DFT results

RPBE//rev-vdW-DF2 predicts that D022 Al3Ta (space group I4/mmm) has an enthalpy of formation at 298 K (harmonic approximation) of -0.307 eV atom⁻¹.
rev-vdW-DF2 gives MoOF4 (molybdenum oxide tetrafluoride) (space group No. 14) (remark: not checked against measurements; has imaginary modes) an enthalpy of formation at 298 K, harmonic phonons, from solid Mo with O2 gas at 1 bar and F2 gas at 1 bar of -2.498 eV atom⁻¹.
r2SCAN+rVV10//rev-vdW-DF2 predicts that Mo3P (space group I-42m) (remark: not checked against measurements) has a ΔfH at T = 298 K, harmonic, referenced to Mo(s) + black P of -0.371 eV atom⁻¹.
r2SCAN+rVV10//rev-vdW-DF2 gives Al22Mo5 (space group No. 43) an enthalpy of formation at 298 K (harmonic approximation) of -0.272 eV atom⁻¹.
r2SCAN+rVV10//rev-vdW-DF2 gives B6C (space group No. 63) (remark: not checked against measurements) an enthalpy of formation at 298 K (harmonic approximation) of -0.047 eV atom⁻¹.
r2SCAN+rVV10//rev-vdW-DF2 gives CoF3 (space group R-3c) (remark: not checked against measurements; open d shells are described poorly without a U) a ΔfH at T = 298 K, harmonic, referenced to Co(s) + F2(g) at p(F2) = 1 bar of -2.173 eV atom⁻¹.
RPBE//rev-vdW-DF2 predicts that β-MoB2 (space group R-3m) (remark: not checked against measurements) has an enthalpy of formation at 298 K (harmonic approximation) of -0.448 eV atom⁻¹.
rev-vdW-DF2 gives Zr3P (space group No. 86) (remark: not checked against measurements) a ΔfH at T = 298 K, harmonic, referenced to Zr(s) + black P of -0.904 eV atom⁻¹.
rev-vdW-DF2 predicts that D011 nickel trialuminide has an enthalpy of formation at 298 K (harmonic approximation) of -0.415 eV atom⁻¹.
RPBE//rev-vdW-DF2 predicts that γ-CuBr (space group F-43m) (remark: not checked against measurements) has a ΔfH at T = 298 K, harmonic, referenced to Cu(s) + Br2(g) at p(Br2) = 1 bar of -0.225 eV atom⁻¹.
RPBE//rev-vdW-DF2 gives Ni5P4 (pentanickel tetraphosphide) (space group No. 186) (remark: not checked against measurements) a ΔfH at T = 298 K, harmonic, referenced to Ni(s) + black P of -0.465 eV atom⁻¹.
RPBE//rev-vdW-DF2 predicts that monoclinic Nb6C5 (remark: not checked against measurements) has an enthalpy of formation at 298 K (harmonic approximation) of -0.629 eV atom⁻¹.
optB88-vdW//rev-vdW-DF2 predicts that ZnPd2 (space group No. 62) (remark: not checked against measurements; counts from a falsely ferromagnetic state of an element) has an enthalpy of formation at 298 K (harmonic approximation) of -0.459 eV atom⁻¹.
rev-vdW-DF2 predicts that B-niobia (space group No. 15) (remark: not checked against measurements; has imaginary modes) has a ΔfH at T = 298 K, harmonic, referenced to Nb(s) + O2(g) at p(O2) = 1 bar of -2.786 eV atom⁻¹.
rev-vdW-DF2 gives A15 trivanadium silicide (space group No. 223) an enthalpy of formation at 298 K (harmonic approximation) of -0.450 eV atom⁻¹.
rev-vdW-DF2 predicts that anti-CdI2-type Ti2O (space group P-3m1) (remark: not checked against measurements) has a ΔfH at T = 298 K, harmonic, referenced to Ti(s) + O2(g) at p(O2) = 1 bar of -1.933 eV atom⁻¹.
rev-vdW-DF2 predicts that Zn22Zr (space group No. 227) (remark: not checked against measurements) has an enthalpy of formation at 298 K (harmonic approximation) of -0.063 eV atom⁻¹.
rev-vdW-DF2 predicts that Zr3N4 (space group Pnma) (remark: not checked against measurements) has a ΔfH at T = 298 K, harmonic, referenced to Zr(s) + N2(g) at p(N2) = 1 bar of -1.719 eV atom⁻¹.
r2SCAN+rVV10//rev-vdW-DF2 gives Sc7Cl10 (space group C2/m) (remark: not checked against measurements; has imaginary modes; open d shells are described poorly without a U; counts from a magnetic state of an element, which rev-vdW-DF2 finds nonmagnetic) a ΔfH at T = 298 K, harmonic, referenced to Sc(s) + Cl2(g) at p(Cl2) = 1 bar of -2.032 eV atom⁻¹.
r2SCAN+rVV10//rev-vdW-DF2 predicts that C36 Zn2Ta (remark: not checked against measurements) has an enthalpy of formation at 298 K (harmonic approximation) of -0.170 eV atom⁻¹.
RPBE//rev-vdW-DF2 gives Ir3Si4 (space group No. 62) an enthalpy of formation at 298 K (harmonic approximation) of -0.642 eV atom⁻¹.
optB88-vdW//rev-vdW-DF2 gives Al4W (space group No. 8) an enthalpy of formation at 298 K (harmonic approximation) of -0.170 eV atom⁻¹.
RPBE//rev-vdW-DF2 predicts that rutile-type vanadium(II) fluoride (remark: not checked against measurements; has imaginary modes; open d shells are described poorly without a U) has a ΔfH at T = 298 K, harmonic, referenced to V(s) + F2(g) at p(F2) = 1 bar of -2.387 eV atom⁻¹.
optB88-vdW//rev-vdW-DF2 gives ε-titanium monoxide (remark: not checked against measurements) a ΔfH at T = 298 K, harmonic, referenced to Ti(s) + O2(g) at p(O2) = 1 bar of -2.810 eV atom⁻¹.
RPBE//rev-vdW-DF2 gives W2B (ditungsten boride) (space group No. 140) (remark: not checked against measurements) an enthalpy of formation at 298 K (harmonic approximation) of -0.272 eV atom⁻¹.
rev-vdW-DF2 predicts that C54 TiSi2 (space group Fddd) has an enthalpy of formation at 298 K (harmonic approximation) of -0.539 eV atom⁻¹.
RPBE//rev-vdW-DF2 predicts that Mo4P3 (space group Pnma) (remark: not checked against measurements) has a ΔfH at T = 298 K, harmonic, referenced to Mo(s) + black P of -0.554 eV atom⁻¹.
optB88-vdW//rev-vdW-DF2 gives orthorhombic iridium monosilicide (remark: has imaginary modes) an enthalpy of formation at 298 K (harmonic approximation) of -0.603 eV atom⁻¹.
optB88-vdW//rev-vdW-DF2 gives alpha-tungsten hexachloride (remark: not checked against measurements; has imaginary modes) a ΔfH at T = 298 K, harmonic, referenced to W(s) + Cl2(g) at p(Cl2) = 1 bar of -1.105 eV atom⁻¹.
optB88-vdW//rev-vdW-DF2 gives brookite titania (space group No. 61) (remark: not checked against measurements) a ΔfH at T = 298 K, harmonic, referenced to Ti(s) + O2(g) at p(O2) = 1 bar of -3.296 eV atom⁻¹.
optB88-vdW//rev-vdW-DF2 predicts that gamma-vanadium dihydride (space group No. 225) (remark: not checked against measurements) has a ΔfH at T = 298 K, harmonic, referenced to V(s) + H2(g) at p(H2) = 1 bar of -0.173 eV atom⁻¹.
optB88-vdW//rev-vdW-DF2 gives Magnéli phase Ti7O13 (remark: not checked against measurements; has imaginary modes; open d shells are described poorly without a U; a lower electronic state may exist) a ΔfH at T = 298 K, harmonic, referenced to Ti(s) + O2(g) at p(O2) = 1 bar of -3.274 eV atom⁻¹.